## AcGaIO6 in P312
r2SCAN results
E_form: -1.75 eV atom⁻¹

## V3O4F2 in Pc, #7
r²SCAN+U results
E above hull: 2 meV atom⁻¹
ρ: 4.45 g/cc